Task: estimate the PBEsol+DMFT result for half-Heusler MnCoTe (uniaxial strain ∥ [111]: +1.5%).
Answer: long-time d-shell moment in the paramagnet (maximum over sites) 3.710 μB and max. d-shell μ_inst 3.826 μB

Q: What does r²SCAN+D3(BJ)-ATM give for cubic Sr2AlAsO6 (Fm-3m) (remark: without LO-TO splitting)?
A: The highest Γ-point phonon frequency is 807 1/cm.